Computed values

When TlCr2Br6 (thallium chromium bromide) (P-31m) is calculated with HSE06, the magnitude of the largest Cr magnetic moment within atomic spheres is 3.30 Bohr magnetons. We ran HSE06 on CrO (chromium oxide) (Cccm) and found that its magnitude of the largest Cr magnetic moment within atomic spheres is 2.90 Bohr magnetons. When LiMn2I6 (lithium manganese iodide) (P-31m) is calculated with HSE06, the magnitude of the largest Mn magnetic moment within atomic spheres is 4.52 Bohr magnetons. When Rb3Pd2O4 (rubidium palladium oxide) (Cmcm) is calculated with HSE06, the magnitude of the largest Pd magnetic moment within atomic spheres is 0.32 Bohr magnetons and the magnitude of the largest O magnetic moment within atomic spheres is 0.12 Bohr magnetons.